Calculated properties

crystal & space group & system & method & remark & result \\
\hline
the gas-phase reaction Cu(hfac)(C2H4) → Cu(hfac) + C2H4 & - & hfac: hexafluoroacetylacetonato & ωB97M-V//PBE0-D3(BJ) & this method missed its lab check & ΔH$_{diss}$(298 K) of the bond 152.7 kJ mol⁻¹; Δ$_{r}$G (298 K, 1 bar) 104 kJ mol⁻¹; Δ$_{r}$G (500 K, 1 bar) 70 kJ mol⁻¹; Δ$_{r}$G (700 K, 1 bar) 37 kJ mol⁻¹ \\
RuAl & No. 221 & under uniaxial compression along [100], all other stress components relaxed & DFT-r2SCAN & past the first instability in r2SCAN & lateral strain in the [010] direction at 18% axial compression 7.4 %; lateral strain in the [010] direction at 19% axial compression 8.5 % \\
α-Al2O3 & R-3c & interstitial H next to interstitial H, charge -1, spin 1/2, about C1 symmetry, nucleus: Al with 6 O at 1.87 to 2.00 Å and 1 H at 1.91 Å, 1.91 Å from the atom with the most spin & DD-PBE0 on HSE06 geometries & this charge is never the stable one & ²⁷Al quadrupolar coupling constant -2.45 MHz; Voronoi spin population of the atom 0.004 electrons \\
isolated neutral Mg–Ta atom pair & - & lowest state found, impact parameter b = 0, vs. E$_{cm}$ & scalar-relativistic PBE0 & not checked against measurements; lacks spin-orbit coupling, which matters here & minimum approach distance at an energy of 1 eV 2.178 angstrom; minimum approach distance at an energy of 3 eV 1.968 angstrom; minimum approach distance at an energy of 10 eV 1.630 angstrom; minimum approach distance at an energy of 30 eV 1.318 angstrom; minimum approach distance at an energy of 100 eV 1.018 angstrom \\
α-cristobalite SiO$_{2}$(101) surface with 4.9 single silanol groups per nm² & - & C atom (in a molecule with no bond to the surface; bonded to 2 H, O and C) of intact adsorbed EtOH, surface coverage 0.61 nm⁻² & PBEsol ΔSCF on r2SCAN+rVV10 geometries & not checked against measurements & core-level C 1s binding-energy shift (relative to C bonded to 2 H, O and C in gaseous EtOH) 0.22 eV \\
reaction Rh(chd)* + O* → Rh(cyclo[CH2CHCHCHCHCH])* + OH* on Rh(211) & - & chd: 1,3-cyclohexadiene & harmonic transition-state theory on RPBE//rev-vdW-DF2 & - & log10 of the forward rate coefficient in s⁻¹ per surface site at 200 °C, for unit coverages of the reactants 2.8; log10 of the forward rate coefficient in s⁻¹ per surface site at 300 °C, for unit coverages of the reactants 4.7; log10 of the forward rate coefficient in s⁻¹ per surface site at 400 °C, for unit coverages of the reactants 6.0; base-10 logarithm of the per-site reverse rate constant in s⁻¹ at 300 °C and unit coverages 1.0 \\
rhombohedral MoB$_{2}$ & - & - & rev-vdW-DF2 & - & maximum phonon frequency without non-analytical term correction (NAC) 920 cm^-1; zero-point energy 0.090 eV/atom; molar vibrational entropy at 298 K (per mole of formula units) 37.5 J/(mol K) \\
O-vacancy defect near the interface of an amorphous HfO$_{2}$ film on amorphous InGaZn$_{4}$O$_{7}$ & - & 0.9 Å into the amorphous InGaZn4O7 from interface 2, total charge +2, reaction: H in the O vacancy + H on a nearby anion → the vacancy + H2 & DFT-r2SCAN & one path at one site in one model; the H2 is bound to the site; an end point may not be fully relaxed; more than one step, with one saddle converged; the path dips below its start; not checked against measurements & barrier for the forward reaction 2.17 eV \\
amorphous HfO2 with 6.7 OH per nm² & - & bis(ethylcyclopentadienyl)ruthenium adsorbed on a full inhibitor layer of 3-hexyne (bound by hexyne + H* → C6H11*; 2.5 per nm²), 1.19 nm² cell & r2SCAN+rVV10 & one patch of a glass that a learned potential made & smallest adsorbate–inhibitor H–H separation 2.17 angstrom; precursor Ru height above the top non-hydrogen atom of the undisturbed layer 1.6 angstrom; net QTAIM (Bader) charge of the adsorbed species 0.01 e \\
HfSiO4 & I41/amd & interstitial H next to interstitial H, charge -1, spin 1/2, about C2 symmetry, nucleus: Si with 4 O at 1.63 to 1.64 Å, 2.22 Å from the atom with the most spin, mean of 2 alike & DD-PBE0 on HSE06 geometries & this charge is never the stable one & Voronoi spin population of the atom 0.005 electrons \\
single N$_{2}$ molecule in an interstitial position in amorphous 1:2 Ga-Zn oxide & - & relative to N$_{2}$ gas with E$_{F}$ at the conduction band minimum, for a void-adjacent site whose q = 0 configuration is molecular N$_{2}$ with neither N metal-bound & HSE06 (relaxed in HSE06) & a learned potential made the glass; not checked against measurements; without dispersion; one site in one model; includes a lasting rearrangement of the glass & formation energy in charge state 0 0.46 eV \\
GaAs & F-43m & Tl on Ga's site at the intrinsic stacking fault on (111), charge 0 & r2SCAN (VASP) & not checked against measurements; no larger than its uncertainty & change in the fault energy per 1% of sites (of the Ga sites, estimated for a dilute random solution) -0.2 mJ/m² \\
clean Mo(110) & - & ordered monolayer of the thiol C2H6S (R-SH → RS* + ½ H2, R = ethyl) & BEEF-vdW on rev-vdW-DF2 geometries & not checked against measurements; a small difference, which magnifies errors & reaction energy per additional molecule as coverage goes from 3.58 to 4.09 nm⁻² (negative if favourable) -2.0 eV; reaction energy per additional molecule as coverage goes from 4.09 to 4.77 nm⁻² (negative if favourable) -2.0 eV \\
Ge-doped wurtzite Al$_{0.75}$Sc$_{0.25}$N with Ge on 12.5% of cation sites and charge-compensating vacancies on 4.17% of cation sites & - & relaxed lattice parameters and positions (zero stress), one Al$_{28}$Sc$_{12}$Ge$_{6}$N$_{48}$ SQS, no configurational averaging & DFT (LDA) & the same calculation in r2SCAN+rVV10 missed its lab check & k$_{t}$^2 15.8 % \\
isolated neutral C–Ru atom pair & - & lowest state found, impact parameter b = 0, vs. E$_{cm}$ & scalar-relativistic LDA & not checked against measurements & minimum approach distance at an energy of 1 eV 1.184 angstrom; minimum approach distance at an energy of 3 eV 1.156 angstrom; minimum approach distance at an energy of 10 eV 1.084 angstrom; minimum approach distance at an energy of 30 eV 0.965 angstrom; minimum approach distance at an energy of 100 eV 0.789 angstrom; minimum approach distance at an energy of 300 eV 0.604 angstrom \\
a-InGaZnO (In:Ga:Zn = 1:1:2) & - & In atom (bonded to 5 O; 3.90 Å from the defect) at interstitial H (charge -1; as H on metal; nearest metals Zn at 1.7 Å, Zn at 1.7 Å, Zn at 2.7 Å, In at 2.9 Å and Zn at 3.0 Å) & DFT-r2SCAN & such values missed their lab check, which had only other elements; a learned potential made the glass; usually not the lowest form at this charge & quadrupole coupling constant C_Q of ¹¹⁵In 221 MHz; quadrupolar asymmetry parameter η$_{Q}$ 0.48 \\
gas-phase dissociative electron attachment e⁻ + Se(SiMe3)F → Se(SiMe3)⁻ + F & - & - & B2GP-PLYP-D3(BJ)//ωB97X-D3(BJ) & not checked against measurements & thermochemical threshold at 0 K 0.85 eV \\
amorphous InGaZnO4 & - & O atom (bonded to 3 In and 1 Ga; 3.62 Å from the defect) at an O vacancy holding one H (charge +1; as H on metal; the missing O was bonded to 1 In, 1 Ga and 2 Zn; nearest metals Ga at 2.0 Å, Zn at 2.2 Å, Zn at 2.4 Å, In at 3.0 Å and Ga at 3.1 Å) & DFT-r2SCAN & such values missed their lab check; a learned potential made the glass & C_Q(¹⁷O) -2.42 MHz; quadrupolar asymmetry parameter η$_{Q}$ 0.81 \\
tetragonal (P42/nmc) ZrO2 with La on 6.25% of the cation sites and compensating vacancies on 1.56% of the O sites & - & clamped to the polar phase's (111) plane at +2% biaxial strain, in its own lowest orientation, one quasi-random Zr30La2O63 cell & DFT-r2SCAN & not checked against measurements; the tetragonal cell is distorted, and is tetragonal only on average & one third of the trace of the optical dielectric tensor 4.97 \\
aqueous conversion of [Zr(O2)(H2O)6]²⁺ (distorted dodecahedral, singlet, ligand bound by 2 O) to [Zr(HO2)(OH)(H2O)5]²⁺ (dodecahedral, singlet, ligand bound by 1 O and 1 OH, protonated at coordinated O) & - & balanced by liquid water; ligand, in any protonation state: peroxide & r2SCAN-D4/SMD//B3LYP-D4 with no outer waters & not checked against measurements & ΔG⦵ at 25 °C 9.1 kJ mol⁻¹ \\
In$_{2}$O$_{3}$ (amorphous) & - & O atom (bonded to 4 In; 3.11 Å from the defect) at an O vacancy (charge +2; the missing O was bonded to 3 In; nearest metals In at 2.1 Å, In at 2.1 Å, In at 2.3 Å, In at 3.5 Å and In at 3.6 Å) & DFT-r2SCAN & such values missed their lab check; a learned potential made the glass; includes a lasting rearrangement of the glass; the sign means little, as η is near 1 & C_Q(¹⁷O) -1.80 MHz; quadrupolar asymmetry parameter η$_{Q}$ 0.99 \\
asymmetric 19.1° tilt grain boundary about [0001], (2 -3 1 0)/(1 -1 0 0) in hcp Ru & - & - & DFT-r2SCAN & not checked against measurements & γ$_{GB}$ 2.02 J/m² \\
bcc Mo(110) / P-3m1 Pt2Al3(11-20) junction & - & bottom layer named first, 11:2 surface-cell coincidence, residual strain ≤ 0.6%, close-packed rows at 9° to those of the preceding crystal & r2SCAN + Landauer transport & this method missed its lab check on sharp joins of pure metals; an idealized interface & specific resistance (resistance × area) 2.35 fΩ m²; average reflection probability R for electrons incident from the lower Mo side 77.5 %; mean electron reflection probability, upper Pt$_{2}$Al$_{3}$ side 45.1 %; Landauer conductance per unit cross-sectional area 0.2613 ×10¹⁵ S/m² \\
aqueous [Ba(C$_{6}$H$_{5}$O$_{7}$)(H$_{2}$O)$_{5}$]⁻ ion & - & distorted dodecahedral, singlet, ligand bound by 1 alcohol OH and 2 carboxyl O, protonated at coordinated alcohol O; ligand, in any protonation state: citrate & ωB97M-V/SMD//B3LYP-D4 with no outer waters & - & IAO-derived charge on the barium atom 1.82 e; intrinsic atomic orbital charge on the citrate ligand -2.81 e; mean q$_{IAO}$ per H₂O ligand 0.00 e; intrinsic atomic orbital (IAO) charge of the most positive hydrogen 0.423 e \\
2H-WS$_{2}$ & No. 194 & gallium substitutional on tungsten & r2SCAN+rVV10 with HSE06 band edges & a lower state may be missing; this method missed its lab check & highest stable charge state 0.00 e \\
otherwise clean Si(001)-2×1, with one Ge atom in the nearest like top site that isn't bonded to the site & - & reaction H* + H* → H2(g) (recombinative desorption) at neighbouring atoms of two dimers in one row (Si-H and Si-H), 2.36 nm² cell & transition-state theory on RPBE//r2SCAN+rVV10 & r2SCAN+rVV10 missed its lab check on barriers; a bare dimer is flat rather than buckled in some state & log10 of the rate constant in s⁻¹ at 400 °C -1.0; log10 of the rate constant in s⁻¹ at 600 °C 2.4; log10 of the rate constant in s⁻¹ at 800 °C 4.6; log10 of the rate constant in s⁻¹ at 1000 °C 6.1 \\
nickel-doped HfO$_{2}$, antipolar orthorhombic phase (Pbca), 6.25% of cation sites doped, 3.12% of oxygen sites vacant as compensation & - & relaxed lattice parameters and positions (zero stress), one Hf$_{30}$Ni$_{2}$O$_{62}$ SQS, no configurational averaging & HSE06 on r2SCAN+rVV10 geometries & not checked against measurements & highest occupied level relative to that of the polar Pca2_1 phase, aligned at the anions -0.17 eV; CBM position referenced to the CBM of the polar Pca21 phase, using anion alignment -0.25 eV \\
clean monoclinic WO$_{3}$(001) & - & ordered monolayer of the sulfonic acid C8H18O3S (R-SO3H → RSO3* + H*, R = octyl, H* on a surface anion) & BEEF-vdW on rev-vdW-DF2 geometries & this kind of calculation missed its lab check; at one density or more, protons moved, so the layer isn't quite the equation's product & molecular surface concentration (1.84 or 3.69, whichever has the lower energy per molecule) 1.84 molecules/nm² \\
Cu2O(100) with 5.6 bridging OH per nm² (a model of copper's native oxide) & - & reaction C6H6N* + H2 → aniline + H* at a full inhibitor layer of aniline (bound by aniline + OH* → C6H6N* + H2O; 4.2 per nm²), 1.43 nm² cell, gas at 10 Pa & transition-state theory on rev-vdW-DF2//r2SCAN+rVV10 & r2SCAN+rVV10 missed its lab check on layers' densities and losses; a higher saddle may lie on the way; a lower path may exist & log₁₀ of the net reaction rate per surface site (s⁻¹) at 150 °C, side reactions ignored -15.1; log₁₀ of the net reaction rate per surface site (s⁻¹) at 250 °C, side reactions ignored -11.6; log₁₀ of the net reaction rate per surface site (s⁻¹) at 350 °C, side reactions ignored -9.2; log₁₀ of the net reaction rate per surface site (s⁻¹) at 450 °C, side reactions ignored -7.4 \\
one Cl adatom on unsupported puckered single-layer SnS & - & - & rev-vdW-DF2 & one charge is never the lowest in HSE06 (negative U); its spin or shape changed in this method; such values missed their lab check & donor level (+/0) above E$_{v}$ 0.42 eV; donor level (+/0) below E$_{c}$ 1.09 eV; charge-state transition energy E(+1/0) on the absolute vacuum scale -4.37 eV \\
Ge-doped wurtzite GaN with Ge on 12.5% of cation sites and charge-compensating vacancies on 4.17% of cation sites & - & σ = 0, Ga$_{40}$Ge$_{6}$N$_{48}$ SQS (one configuration), lowest path found for P reversal of 48 f.u., no constraint on the path & HSE06 on r2SCAN+rVV10 geometries & not checked against measurements & activation barrier for ferroelectric switching 99.4 meV per formula unit \\
bare AlN(10-10) & - & C atom (in C2H5S; bonded to 3 H and C) of reacted EtSH (split into C2H5S (on Al) and H (on N)), coverage 1.08 per nm² & r2SCAN on r2SCAN+rVV10 geometries & other products may be lower & Bader charge on C in the ground state 0.07 e; q$_{Bader}$(C) with the core hole (hole charge included) -1.09 e; adsorbate's uptake of Bader electrons in response to core ionisation (overstates the charge transfer) 0.14 \\